Computed values

LaSF (lanthanum sulfofluoride) (space group P4/nmm) | DFT (r2SCAN) | shear modulus 47.0 GPa | modulus of elasticity 122 GPa | Poisson's ratio 0.29 | crystal density 5.51 g/cm3 | bulk modulus 98.6 GPa | universal elastic anisotropy index 0.11; vs measured: density = 5.581 g/cm³ (tetragonal PbFCl type, X-ray density)
C10H10N2O6 (space group P21/c) | r2SCAN+rVV10 | electron effective mass along the b axis 12 m0 | electron effective mass along a direction 7° from the reciprocal axis c* 15 m0 | effective mass of electrons at an angle of 7° to the crystallographic a axis 40 m0
Hf2GaN (space group P63/mmc) | DFT (r2SCAN) | K0 172 GPa
Ir1 Mg1 O4 (space group P21/c) | DFT (r2SCAN) | density of states at the Fermi energy 0.10 per eV per atom